PBEsol run on Mg3ZnSe4 (space group Cmmm) (remark: doubtful) finished: mean high-frequency relative permittivity = 8.113